According to PBEsol, Sb substituting for Sn in Nb5Sn (#12) (site fraction 1/4) has a substitution energy E_sub of -0.1 eV. At the r2SCAN level, B substituting for C in Nb2CN (#194) (site fraction 1/8) shows a substitution energy E_sub of 0.3 eV. According to r2SCAN, Pt substituting for Au in Nb3Au2 (#139) (site fraction 1/10) has a substitution energy E_sub of -0.7 eV. According to PET-OMat-S (machine-learned potential), Au substituting for Cu in MgPdCuO4 (Imma) (1 in 4) has a substitution energy E_sub of 1.9 eV. At the r2SCAN level, Sb substituting for Zr in cubic ZrV2O7 (#205) (site fraction 1/4) shows a substitution energy E_sub of 7.7 eV. According to HSE06, vanadium substituting for Ti (next to 3 C) in Ti4Ga2CN (#164) (site fraction 1/16) (remark: doubtful: it includes the strain energy of another functional's geometry) has a substitution energy E_sub of 0.5 eV. At the vdW-DF-cx level, As substituting for P in TaPO5 (P4/nmm) (1 in 8) (remark: doubtful: it includes the strain energy of another functional's geometry) shows a substitution energy E_sub of 4.6 eV. At the PBEsol level, W substituting for Fe in Co2FeSi (Fm-3m) (1 in 8) shows a substitution energy E_sub of 1.5 eV. At the SOGGA level, S substituting for Br (site 2 of 5) in CsHf2Br9 (#13) (site fraction 1/36) (remark: doubtful: it includes the strain energy of another functional's geometry) shows a substitution energy E_sub of 2.5 eV. At the LDA level, P substituting for Ge in ilmenite-type ZnGeO3 (#148) (site fraction 1/8) (remark: doubtful: it includes the strain energy of another functional's geometry) shows a substitution energy E_sub of 1.1 eV. According to PET-MAD-S 1.6 (machine-learned potential), Hf substituting for Nb in Nb2PdAl3 (#194) (site fraction 1/12) has a substitution energy E_sub of -0.1 eV. According to MACE-MPA-0 (machine-learned potential), Ni substituting for Pt (site 1 of 2) in Ba6Pt2PdAu (R3) (1 in 6) has a substitution energy E_sub of 2.0 eV. According to SevenNet-l3i5 (machine-learned potential), Cl substituting for O in Bi2CuO4 (#130) (site fraction 1/16) (remark: not the ground state) has a substitution energy E_sub of 1.3 eV. At the PBEsol level, Cr substituting for Co in Co3NiAs3S5 (#146) (site fraction 1/6) shows a substitution energy E_sub of 0.1 eV. At the PBEsol level, Cd substituting for Hg in Ag2HgSnSe2Te2 (Fmm2) (1 in 4) shows a substitution energy E_sub of -0.5 eV. At the HSE06 level, Sb substituting for Si (site 12 of 14) in ordered Ge0.125Si0.875 (#160) (site fraction 1/42) shows a substitution energy E_sub of 1.2 eV. According to HSE06, Ni substituting for Mg in MgAl2O4 spinel (Fd-3m) (1 in 8) (remark: doubtful: it includes the strain energy of another functional's geometry) has a substitution energy E_sub of 3.2 eV. At the rMS-RPBEl level, Ta substituting for Ge (site 2 of 2) in α-Ge3N4 (site fraction 1/12) (remark: doubtful: it includes the strain energy of another functional's geometry) shows a substitution energy E_sub of 0.1 eV. At the r2SCAN level, N substituting for O (site 1 of 3) in CaHfGeO5 (#15) (site fraction 1/20) shows a substitution energy E_sub of 5.7 eV. At the SevenNet-l3i5 (machine-learned potential) level, Sr substituting for Na (site 2 of 2) in Na2LiScCl6 (#146) (site fraction 1/6) shows a substitution energy E_sub of -1.6 eV. According to HSE06, Mg substituting for Cu in Ba2Cu2SSe2 (#12) (site fraction 1/8) (remark: doubtful: it includes the strain energy of another functional's geometry) has a substitution energy E_sub of -0.2 eV. At the HSE06 level, P substituting for C (next to 3 Ta and 3 Ti) in Ti2TaAlC2 (#164) (site fraction 1/16) (remark: doubtful) shows a substitution energy E_sub of 1.9 eV. According to MACE-MPA-0 (machine-learned potential), Au substituting for Cd in CdAs2 (#98) (site fraction 1/8) has a substitution energy E_sub of 0.5 eV. At the PET-OMAD-S (machine-learned potential) level, Si substituting for S in 2H-TaS2 (site fraction 1/16) (remark: doubtful: it includes the strain energy of another functional's geometry) shows a substitution energy E_sub of 3.0 eV.